Simulation summary

We ran WC on PbGe2SSe2 (Imm2) (at 6 GPa) and found that its reflectance (589 nm) is 61.35 %, its Im(ñ) at 589 nm is 3.784, its refractive index at a wavelength of 193 nm is 1.168 and its Im(ñ) at 193 nm is 1.793.